First-principles data

monoclinic AgO3Se (space group C2/m) was studied in r2SCAN+rVV10 (remark: without LO-TO splitting), where its highest phonon wavenumber at q = 0 (without LO–TO splitting) equals 802 cm⁻¹.
monoclinic AuCl4Cs (space group C2/c) was studied in r2SCAN+rVV10 (remark: without LO-TO splitting), where its highest phonon wavenumber at q = 0 (without LO–TO splitting) equals 354 cm⁻¹.
orthorhombic CoF5Fe (space group Immm) was studied in r2SCAN+U (remark: without LO-TO splitting), where its highest phonon wavenumber at q = 0 (without LO–TO splitting) equals 662 cm⁻¹.
orthorhombic LiO3Sb (space group Pnna) was studied in r2SCAN (remark: without LO-TO splitting), where its highest phonon wavenumber at q = 0 (without LO–TO splitting) equals 783 cm⁻¹.
Within r2SCAN, tetragonal Ba2O5Ru (space group I4mm) (remark: without LO-TO splitting) is found to have a highest phonon wavenumber at q = 0 (without LO–TO splitting) of 930 cm⁻¹.
Within r2SCAN+rVV10, orthorhombic La2MgS4 (space group Pnma) (remark: without LO-TO splitting) is found to have a highest phonon wavenumber at q = 0 (without LO–TO splitting) of 383 cm⁻¹.
monoclinic BaO5Zr2 (space group C2/m) was studied in r2SCAN (remark: without LO-TO splitting), where its highest phonon wavenumber at q = 0 (without LO–TO splitting) equals 779 cm⁻¹.
Within r2SCAN, monoclinic Ag3F8Zn2 (space group C2/m) (remark: has imaginary modes; without LO-TO splitting) is found to have a highest phonon wavenumber at q = 0 (without LO–TO splitting) of 429 cm⁻¹.
rhombohedral F6PdZn (space group R-3) was studied in r2SCAN (remark: without LO-TO splitting), where its highest phonon wavenumber at q = 0 (without LO–TO splitting) equals 582 cm⁻¹.
Within r2SCAN, YBi(AsO4)2 (space group I-4m2) (remark: without LO-TO splitting) is found to have a highest phonon wavenumber at q = 0 (without LO–TO splitting) of 863 cm⁻¹.
trigonal BaCoO8V2 (space group P-3) was studied in r2SCAN+U (remark: without LO-TO splitting), where its highest phonon wavenumber at q = 0 (without LO–TO splitting) equals 939 cm⁻¹.
Within r2SCAN+U, monoclinic Cr2Ge2O7 (space group C2/m) (remark: has imaginary modes; without LO-TO splitting) is found to have a highest phonon wavenumber at q = 0 (without LO–TO splitting) of 1111 cm⁻¹.